Computed values

Formula; Theory; r(F···H) of the scissile bond in the transition structure [angstrom]; TS imaginary mode frequency with a frozen slab (absolute value) [cm-1]; net Bader charge on the adsorbate in the activated complex [e]; Zero-point energy correction to the forward activation energy [eV]
the reaction HF* → F* + H* on Rh(100); rev-vdW-DF2; 1.27; 1038; -0.36; -0.15